DFT results

According to r²SCAN, Ti8TaNb6 (R-3, No. 148) has a log moment slope with log volume of 14.3 and a hydrostatic bulk modulus of 127 GPa.